First-principles data

Formula & Symmetry & Method & Average bond length from Cs to its 5 closest atoms [Å] \\
\hline
CsRbBr2F2 & Cmcm & HSE06 & 2.998 \\